DFT results

Formula	Symmetry	System	Method	Result
Li2O	Fm-3m	Sb substituting for Li, 1 in 16	r²SCAN+rVV10	energy of substitution 6.3 eV
(110)-oriented Ba3Au surface	Cmcm	4.2 Å slab	DFT-PBEsol	E_surf 0.4 J/m^2